When an O atom (bonded to 3 In and 1 Ga; to 2 In and 1 Ga without the defect; 2.59 Å from the defect) at interstitial H (charge -1; as H on metal; nearest metals Zn at 1.8 Å, In at 2.0 Å, Zn at 2.1 Å, Ga at 3.1 Å and Ga at 3.4 Å) in melt-quenched amorphous InGaZnO4 (quench rate 3 K/ps) is calculated with r²SCAN (remark: such values missed their lab check; a learned potential made the glass; usually not the lowest form at this charge; includes a lasting rearrangement of the glass), the ¹⁷O NMR quadrupolar coupling parameter C_Q is 3.81 MHz and the ηQ is 0.76.